According to DFT-PBEsol, the neutral point defect v<sub>Hf</sub> in hafnium platinum silicide HfPtSi (space group Pnma) (24-atom cell) has a theoretical energy gap between occupied and unoccupied states of 0.000 eV.

According to revTPSS, the point defect Sb<sub>Ge</sub> in GeS (space group R3m) (12.5% Sb) has a theoretical energy gap between occupied and unoccupied states of 0.000 eV.

According to DFT-HSE06, the neutral point defect v<sub>In</sub> (site 3 of 3) in indium gallium aluminum nitride In<sub>3</sub>Ga<sub>3</sub>Al<sub>2</sub>N<sub>8</sub> (space group Cm) (32-atom cell) has a theoretical energy gap between occupied and unoccupied states of 1.137 eV, a total spin magnetic moment of the cell of 3 μB and a maximum local spin moment of 0.631 μB.

According to HSEsol, the neutral point defect v<sub>In</sub> (next to 1 As and 3 Sb) in In<sub>4</sub>GaAs<sub>2</sub>Sb<sub>3</sub> (space group Cm) (30-atom cell) (remark: doubtful: the step to a band edge, which was taken from another method's bands, may not hold here) has a theoretical energy gap between occupied and unoccupied states of 0.000 eV.

At the revPBE+D3(BJ) level, the neutral point defect Ga<sub>Te</sub> (site 1 of 2) in Ga<sub>2</sub>TeSe (space group P3m1) (32-atom cell) (remark: doubtful: the moment doesn't fit the electron count, so bands are partly filled on this k-mesh) shows a theoretical energy gap between occupied and unoccupied states of 0.000 eV.

According to DFT (LDA), Bi substituting for Sn (next to 6 Se) in Sn2SSe3 (space group P3m1) (25% Bi) has a theoretical energy gap between occupied and unoccupied states of 0.000 eV.

According to HSE06@PBE, the strontium gallium nitride Sr<sub>6</sub>GaN<sub>5</sub> (space group P6<sub>3</sub>/mcm) has a theoretical energy gap between occupied and unoccupied states of 1.256 eV.

At the DFT (LDA) level, the neutral point defect v<sub>W</sub> (next to 3 Se and 3 Te) in W<sub>2</sub>SeTe<sub>3</sub> (space group P3m1) (24-atom cell) shows a theoretical energy gap between occupied and unoccupied states of 0.000 eV.

At the DFT-PBE level, Bi substituting for Si (site 2 of 3) in Ge7Si3 (space group Cm) (1 in 9) shows a theoretical energy gap between occupied and unoccupied states of 0.000 eV.

At the DFT-PBEsol level, the point defect In<sub>Si</sub> in Ge<sub>9</sub>Si (space group R3m) (1 in 4) shows a theoretical energy gap between occupied and unoccupied states of 0.000 eV.

According to DFT-PBEsol, the neutral point defect Te<sub>Bi</sub> in a sheet of SrBiTe<sub>2</sub>F (20-atom cell) has a theoretical energy gap between occupied and unoccupied states of 0.000 eV.

At the DFT-r2SCAN level, GeSb<sub>4</sub>Te<sub>4</sub> (space group P-3m1) shows a theoretical energy gap between occupied and unoccupied states of 0.000 eV.

At the DFT-PBE level, the point defect P<sub>As</sub> (5-fold site) in tantalum arsenide TaAs<sub>2</sub> (space group C2/m) (8.33% P) shows a theoretical energy gap between occupied and unoccupied states of 0.000 eV.

At the DFT-PBEsol level, Sn<sub>2</sub>SeTe (space group R-3m) shows a theoretical energy gap between occupied and unoccupied states of 0.038 eV.

At the DFT-PBE level, the neutral point defect In<sub>As</sub> in In<sub>2</sub>PAs (space group P-4m2) (32-atom cell) (remark: doubtful: the moment doesn't fit the electron count, so bands are partly filled on this k-mesh) shows a theoretical energy gap between occupied and unoccupied states of 0.000 eV.

According to DFT-PBE, the point defect Mg<sub>In</sub> (next to 3 P and 1 Sb) in In<sub>2</sub>GaP<sub>2</sub>Sb (space group P3m1) (25% Mg) has a theoretical energy gap between occupied and unoccupied states of 0.000 eV.

According to DFT-PBEsol, As substituting for S (next to 1 Cd and 3 Hg) in CdHgS2 (space group P3m1) (1 in 18) has a theoretical energy gap between occupied and unoccupied states of 0.000 eV.

At the PBE+D3(BJ) level, the point defect Bi<sub>Sn</sub> in tin molybdenum sulfide SnMoS<sub>4</sub> (space group P-6m2) (1 in 4) shows a theoretical energy gap between occupied and unoccupied states of 0.000 eV.

According to DFT-PBEsol, GeSi<sub>3</sub> (space group C2) has a theoretical energy gap between occupied and unoccupied states of 0.020 eV.

According to DFT (LDA), the point defect Bi<sub>Se</sub> in MoSeTe (space group P-3m1) (1 in 8) has a theoretical energy gap between occupied and unoccupied states of 0.000 eV.

At the DFT-PBEsol level, the yttrium scandium aluminum nitride YSc<sub>2</sub>Al<sub>2</sub>N<sub>5</sub> (space group R3m) shows a theoretical energy gap between occupied and unoccupied states of 0.101 eV.

According to PBEsol+U, the point defect Sb<sub>Te</sub> (site 3 of 4) in Zn<sub>5</sub>HgSe<sub>2</sub>Te<sub>4</sub> (space group P3m1) (25% Sb) has a theoretical energy gap between occupied and unoccupied states of 0.000 eV.

According to DFT-PBE, the point defect P<sub>Te</sub> (next to 1 Hg and 3 Zn) in mercury zinc telluride HgZnTe<sub>2</sub> (space group P6<sub>3</sub>mc) (25% P) has a theoretical energy gap between occupied and unoccupied states of 0.000 eV.

At the RPBE level, the neutral point defect v<sub>S</sub> in a sheet of HfSTe (36-atom cell) shows a theoretical energy gap between occupied and unoccupied states of 0.000 eV.